Simulation summary

At the transition-state theory on RPBE level, Ge_1 on Al(111) (remark: the same calculation in r2SCAN+rVV10 missed its lab check on barriers; the prefactor is assumed, and may be tenfold off; only a scale, as the barrier is under 3 kT) shows a jump rate per path along the easiest diffusion direction at 25 °C of 8.9e+11 s⁻¹, a jump rate per path along the easiest diffusion direction at 100 °C of 1.6e+12 s⁻¹, a jump rate per path along the easiest diffusion direction at 250 °C of 3.6e+12 s⁻¹ and a jump rate per path along the easiest diffusion direction at 400 °C of 5.9e+12 s⁻¹.